Within HSE, a Hf atom (bonded to 1 H at 1.90 Å and 7 O at 2.02 to 2.54 Å; bonded to the added H; 0.8 Å into the orthorhombic Hf0.5Zr0.5O2 from the interface) at an O vacancy with added 2 H (charge 0; 0.9 Å into the orthorhombic Hf0.5Zr0.5O2 from the interface) in a stack of orthorhombic Hf$_{0.5}$Zr$_{0.5}$O$_2$(100) film on an amorphous SiO$_2$ substrate (remark: one small model of the interface; the alloy is an ordered stand-in) is found to have an intrinsic-atomic-orbital (IAO) charge of Hf (ground state) of 1.58 e.